rhodium silicide (RhSi) (Pnma), Mn(i) center by optB86b-vdW on r2SCAN geometries (remark: not checked against measurements) => solution energy of Mn relative to bulk Mn 2.52 eV